DFT results

| Crystal | Symmetry | System | Theory | Remark | Surface energy [J/m2] |
|---|---|---|---|---|---|
| Pd2AuTe6 | P-31m | (2-1-11) surface | r2SCAN+rVV10 | - | 0.46 |
| SrFe₂(P₂O₇)₂(112) surface | P-1, triclinic | - | r2SCAN+U+rVV10 | - | 0.96 |
| YNi₅Zn₇(010) surface | Imm2, orthorhombic | spin polarization neglected | r2SCAN | - | 1.52 |
| SrPdCu(013) surface | Imma, orthorhombic | - | r2SCAN | - | 0.75 |
| Mn6Ni16As7 | Fm-3m | (100) surface | r2SCAN | - | 1.56 |
| Ca2RhZn6 | P-3m1 | (10-10) surface | r2SCAN | - | 0.79 |
| ThGe₂ (thorium digermanide) | Cmmm, orthorhombic | (131) surface plane | r2SCAN+rVV10 | - | 1.30 |
| LaNi₃B(011) surface | Imma, orthorhombic | spin polarization neglected | r2SCAN | - | 1.40 |
| Sr₃Ag₂(10-11) surface | R-3, rhombohedral | - | r2SCAN | - | 0.46 |
| Ca3Au2Bi2 | Immm | (112) surface | r2SCAN+rVV10 | - | 0.54 |
| Li₂ZrO₃ (lithium zirconium oxide) | C2/c, monoclinic | (11-3) surface plane | r2SCAN+rVV10 | - | 1.18 |
| ZnGeTeO₆(10-10) surface | P321, trigonal | - | r2SCAN | - | 1.27 |
| Sm2Ta3O8S2 | Pbam | (120) surface | r2SCAN | may be polar | 1.14 |
| Li₂CuZn₂(01-12) surface | R-3m, rhombohedral | - | r2SCAN | - | 0.93 |
| Zr₃SiO₈(112) surface | I-42m, tetragonal | - | r2SCAN+rVV10 | - | 1.77 |
| Ca₂AgGa₇(111) surface | P-4m2, tetragonal | - | r2SCAN | - | 0.85 |
| Nb₇Rh₆(02-21) surface | R-3m, rhombohedral | - | r2SCAN | - | 2.49 |
| ordered Mg₁.₅Cd₁.₅Rh(10-10) surface | P-62m, hexagonal | - | r2SCAN | - | 0.93 |
| Ca₃GeN₃(3-2-12) surface | R-3, rhombohedral | - | r2SCAN | - | 0.86 |
| ordered In₀.₈₇₅Al₀.₁₂₅As(100) surface | F-43m, cubic | - | r2SCAN+rVV10 | - | 0.88 |
| Y₈Sc₁₈SnN₂₇(20-21) surface | P-3m1, trigonal | - | r2SCAN | - | 1.53 |
| CdGaSbS(122) surface | Pmn2₁, orthorhombic | - | r2SCAN+rVV10 | - | 0.60 |
| TaNiGe(112) surface | Pnma, orthorhombic | spin polarization neglected | r2SCAN | - | 2.03 |
| α-ThSi2-type LaGe2 | I41/amd | (103) surface | r2SCAN | - | 0.65 |